## isolated neutral Lu–Re diatomic system, lowest electronic state found
scalar-relativistic r²SCAN results
energy of the next electron configuration found above the lowest at 2 Å separation: 0.32 eV
energy of the next electron configuration found above the lowest at 2.2 Å separation: 0.02 eV